| Formula | System | Theory | Remark | Result |
|---|---|---|---|---|
| amorphous HfO$_{2}$ bearing 6.7 OH groups per square nanometer | N atom (bonded to H, C and N) of intact adsorbed 1,2,4-triazole, coverage 0.84 per nm² | r2SCAN+rVV10 | one small patch, and a learned potential made the glass | interatomic distance between bonded N and H atoms 1.02 Å; interatomic distance between bonded N and C atoms 1.34 Å; N-N bond distance 1.35 Å; height above the topmost non-hydrogen atom of the adsorbate-free surface -1.2 Å |
| clean C54-TiSi$_{2}$(001) | N atom (bonded to H and 2 C, and to Ti of the surface) of intact adsorbed HNMe2, coverage 0.64 per nm² | r2SCAN+rVV10 | the thin slab distorts; the surface is metastable, as it has a lower form | interatomic distance between bonded N and H atoms 1.02 Å; interatomic distance between bonded N and C atoms 1.48 Å; distance from adsorbate N to the bonded surface Ti atom 2.29 Å; height above the topmost non-hydrogen atom of the adsorbate-free surface 2.4 Å |
| gaseous diisopropylamine (HNiPr2) | N atom (bonded to H and 2 C), isolated molecule | r2SCAN+rVV10 | - | interatomic distance between bonded N and H atoms 1.02 Å; interatomic distance between bonded N and C atoms 1.46 Å |
| NH$_{2}$- and NH-covered beta-phase Si$_{3}$N$_{4}$(0001) (6.0 and 6.0 per nm², respectively) | surface N atom (bonded to 2 H and 2 Si; donating 2 H bonds to N; 1.4 Å below the adsorbate-free surface's top heavy atom) beside the adsorbed product of the step N-MoF5* + NH3 → N-MoF4(NH2)* + HF (earlier: MoF6 binds at N-H and loses F as HF), coverage 0.67 per nm² | r2SCAN+rVV10 | the product may have lower forms | interatomic distance between bonded N and H atoms 1.04 Å; shortest N-Si bond distance 1.81 Å; longest N–Si bond length 1.83 Å; r(H···N) of the shortest donated H-bond 1.87 Å |
| NH$_{2}$/H-terminated AlN(10$\bar{1}$0) (one NH$_{2}$ on each top-layer Al, one H on each top-layer N) | surface N atom (bonded to H and Al, and to Mo of the adsorbate; level with the adsorbate-free surface's top heavy atom) beside the adsorbed product of the step N-H* + MoO2Cl2 → N-MoO2Cl* + HCl, coverage 1.08 per nm² | r2SCAN+rVV10 | the product may have lower forms | interatomic distance between bonded N and H atoms 1.02 Å; interatomic distance between bonded N and Al atoms 1.84 Å; length of the N-Mo bond to the adsorbed species 1.93 Å |
| bare (110)-oriented molybdenum surface | N atom (bonded to H and 2 C, and to Mo of the surface) of intact adsorbed imidazole, coverage 0.89 per nm² | r2SCAN+rVV10 | - | interatomic distance between bonded N and H atoms 1.02 Å; shortest N-C bond distance 1.48 Å; longest N–C bond length 1.50 Å; distance from adsorbate N to the bonded surface Mo atom 2.20 Å; height above the topmost non-hydrogen atom of the adsorbate-free surface 2.1 Å |
| α-cristobalite SiO$_{2}$(101) surface with 4.9 single silanol groups per nm² | N atom (in Cl2H3HfN2; bonded to H, N and Hf; accepting an H bond from O) of the adsorbed product of the step O-HfCl3* + N2H4 → O-HfCl2(NHNH2)* + HCl (earlier: HfCl4 binds at O-H and loses Cl as HCl), coverage 0.61 per nm² | r2SCAN+rVV10 | the product may have lower forms | interatomic distance between bonded N and H atoms 1.01 Å; N-N bond distance 1.44 Å; interatomic distance between bonded N and Hf atoms 2.07 Å; H···A hydrogen-bond length (accepted from O) 1.83 Å; height above the topmost non-hydrogen atom of the adsorbate-free surface 1.1 Å |
| OH-terminated anatase TiO$_{2}$(001) (4.7 terminal OH nm⁻²) | N atom (in C5H16NSi, which has no bond to the surface; bonded to H, 2 C and Si; donating an H bond to O) of reacted SiMe3(NMe2) (turned into C5H16NSi (with H from the slab, with no bond to the surface)), coverage 0.78 per nm² | r2SCAN+rVV10 | the real surface's full reconstruction is left out; other products may be lower | interatomic distance between bonded N and H atoms 1.07 Å; interatomic distance between bonded N and C atoms 1.49 Å; interatomic distance between bonded N and Si atoms 1.85 Å; donated H-bond length (H···O) 1.57 Å; height above the topmost non-hydrogen atom of the adsorbate-free surface 2.1 Å |
| amorphous Al$_{2}$O$_{3}$ bearing 7.2 OH groups per square nanometer | N atom (bonded to H, N and C; donating an H bond to O) of intact adsorbed benzotriazole, coverage 0.90 per nm² | r2SCAN+rVV10 | one small patch, and a learned potential made the glass; the surface is metastable, as it has a lower form | interatomic distance between bonded N and H atoms 1.08 Å; N-N bond distance 1.32 Å; interatomic distance between bonded N and C atoms 1.36 Å; donated H-bond length (H···O) 1.54 Å; height above the topmost non-hydrogen atom of the adsorbate-free surface 0.5 Å |
| pristine GaN (10$\bar{1}$0) facet | surface N atom (bonded to H and 3 Ga; level with the adsorbate-free surface's top heavy atom) beside reacted acetylacetone (enol) (split into C5H7O2 (on Ga) and H (on N)), coverage 1.01 per nm² | r2SCAN+rVV10 | other products may be lower | interatomic distance between bonded N and H atoms 1.02 Å; shortest N-Ga bond distance 1.93 Å; longest N–Ga bond length 1.96 Å |
| Si(100)-(2×1) with two F atoms per dimer, one at each end | N atom (bonded to 2 H and N; donating an H bond to F) of intact adsorbed N2H4, coverage 0.85 per nm² | r2SCAN+rVV10 | - | interatomic distance between bonded N and H atoms 1.02 Å; N-N bond distance 1.44 Å; donated H-bond length (H···F) 2.17 Å; height above the topmost non-hydrogen atom of the adsorbate-free surface -0.2 Å |
| gaseous N,N'-di-tert-butylacetamidine (HtBu-amd) | N atom (bonded to H and 2 C), isolated molecule | r2SCAN+rVV10 | - | interatomic distance between bonded N and H atoms 1.00 Å; shortest N-C bond distance 1.37 Å; longest N–C bond length 1.47 Å |